{"compound": "Nb4Ta(100) slab", "space_group": "I4/m", "system": "Nb termination above Nb and Ta", "method": "r²SCAN", "surface energy [J/m2]": 2.5}